DFT results

compound & theory & remark & formation energy from the elements [eV atom⁻¹] \\
\hline
tulameenite (FePt$_{2}$Cu) & DFT-PBEsol & not the ground state & -0.15 \\